Simulation summary

r²SCAN gives ordered Hf₀.₂₅Ti₀.₇₅O₂ (P1̄) a rms displacement at 298 K (O, a) of 0.073 Å, a rms displacement at 298 K (O, b) of 0.077 Å and a rms displacement at 298 K (O, c) of 0.078 Å.
r²SCAN predicts that La₄O₄S₃ (Amm2) has a rms displacement at 298 K (La, a) of 0.077 Å, a rms displacement at 298 K (La, b) of 0.070 Å, a rms displacement at 298 K (La, c) of 0.079 Å, a rms displacement at 298 K (O, a) of 0.083 Å, a rms displacement at 298 K (O, b) of 0.078 Å and a rms displacement at 298 K (O, c) of 0.097 Å.
r2SCAN+U predicts that CeB2O4Cl (P-1) has a rms displacement at 298 K (O, a) of 0.079 Å, a rms displacement at 298 K (O, b) of 0.076 Å, a rms displacement at 298 K (O, c) of 0.127 Å, a rms displacement at 298 K (Cl, a) of 0.146 Å, a rms displacement at 298 K (Cl, b) of 0.109 Å and a rms displacement at 298 K (Cl, c) of 0.099 Å.
r²SCAN predicts that ZnCuYP₂ (P3m1) has a rms displacement at 298 K (P, c) of 0.077 Å and a rms displacement at 298 K (P, perpendicular to c) of 0.077 Å.
r²SCAN predicts that ZnCaGe₂N₄ (I4̄) has a rms displacement at 298 K (N, c) of 0.089 Å and a rms displacement at 298 K (N, perpendicular to c) of 0.074 Å.
r²SCAN gives Al₂SiS (I4̄2d) a rms displacement at 298 K (Al, c) of 0.099 Å, a rms displacement at 298 K (Al, perpendicular to c) of 0.098 Å, a rms displacement at 298 K (Si, c) of 0.095 Å, a rms displacement at 298 K (Si, perpendicular to c) of 0.094 Å, a rms displacement at 298 K (S, c) of 0.091 Å and a rms displacement at 298 K (S, perpendicular to c) of 0.088 Å.
r2SCAN+rVV10 predicts that CdTbCsTe₃ (Cmcm) has a rms displacement at 298 K (Cd, a) of 0.128 Å, a rms displacement at 298 K (Cd, b) of 0.154 Å, a rms displacement at 298 K (Cd, c) of 0.118 Å, a rms displacement at 298 K (Te, a) of 0.115 Å, a rms displacement at 298 K (Te, b) of 0.126 Å and a rms displacement at 298 K (Te, c) of 0.115 Å.
r²SCAN predicts that SnZn₂SiN₄ (Pmn2₁) has a rms displacement at 298 K (Si, a) of 0.055 Å, a rms displacement at 298 K (Si, b) of 0.056 Å, a rms displacement at 298 K (Si, c) of 0.056 Å, a rms displacement at 298 K (N, a) of 0.066 Å, a rms displacement at 298 K (N, b) of 0.065 Å and a rms displacement at 298 K (N, c) of 0.065 Å.
r²SCAN predicts that Co₂BaGe₂ (I4/mmm) has a rms displacement at 298 K (Ba, c) of 0.096 Å, a rms displacement at 298 K (Ba, perpendicular to c) of 0.095 Å, a rms displacement at 298 K (Co, c) of 0.097 Å, a rms displacement at 298 K (Co, perpendicular to c) of 0.086 Å, a rms displacement at 298 K (Ge, c) of 0.103 Å and a rms displacement at 298 K (Ge, perpendicular to c) of 0.084 Å.
r2SCAN+U gives Ta₂Ni₂Mg₂O₉ (P3̄c1) a rms displacement at 298 K (O, c) of 0.075 Å and a rms displacement at 298 K (O, perpendicular to c) of 0.070 Å.
r2SCAN+U predicts that Ni₂La₂O₅ (C2/c) has a rms displacement at 298 K (La, a) of 0.077 Å, a rms displacement at 298 K (La, b) of 0.082 Å, a rms displacement at 298 K (La, c) of 0.081 Å, a rms displacement at 298 K (Ni, a) of 0.067 Å, a rms displacement at 298 K (Ni, b) of 0.072 Å and a rms displacement at 298 K (Ni, c) of 0.070 Å.
r²SCAN predicts that Na₃NpO₄(OH)₂·2H₂O (P2₁/c) has a rms displacement at 298 K (Na, a) of 0.155 Å, a rms displacement at 298 K (Na, b) of 0.146 Å, a rms displacement at 298 K (Na, c) of 0.130 Å, a rms displacement at 298 K (Np, a) of 0.095 Å, a rms displacement at 298 K (Np, b) of 0.091 Å and a rms displacement at 298 K (Np, c) of 0.089 Å.